DFT results

ScIn2GaO6 [No. 146], Pb(Ga) defect, 1 in 4 | GGA-PBEsol (remark: doubtful) | total spin magnetic moment of the cell: 0.923 μ_B
GaY2N3 [P3m1], C substituting for N (next to 4 Y), 1 in 12 | GGA-PBE | total spin magnetic moment of the cell: 1 μ_B | max. atomic spin moment m_s: 0.470 μ_B
InB5N6 [No. 8], C(N) defect (site 4 of 4), 5.56% C | DFT-LDA | total spin magnetic moment of the cell: 1 μ_B | max. atomic spin moment m_s: 0.503 μ_B
tausonite (strontium titanium trioxide), neutral V(Sr) defect, 35-atom cell | GGA-PBE (remark: doubtful) | total spin magnetic moment of the cell: 1.997 μ_B
wurtzite AlN [P63mc], neutral Al vacancy, 36-atom cell | DFT-LDA | total spin magnetic moment of the cell: 3 μ_B | max. atomic spin moment m_s: 0.401 μ_B
Mg2PCl [R3m], Te substituting for Cl, under +1.2% of biaxial strain in the (0001) plane (on the ordered crystal's own axes), 1 in 7 | GGA-PBEsol (remark: doubtful: the moment doesn't fit the electron count, so bands are partly filled on this k-mesh) | total spin magnetic moment of the cell: 0.555 μ_B | max. atomic spin moment m_s: 0.073 μ_B
Cd5HgS5Se [No. 156], neutral V(Cd) defect (site 1 of 5), 36-atom cell | RPBE (remark: doubtful) | total spin magnetic moment of the cell: 0.106 μ_B | max. atomic spin moment m_s: 0.012 μ_B
HAlO2 [Cmc21], neutral H vacancy, under +0.8% of biaxial strain in the (010) plane, 32-atom cell | PBE+D3(BJ) | total spin magnetic moment of the cell: 1 μ_B | max. atomic spin moment m_s: 0.509 μ_B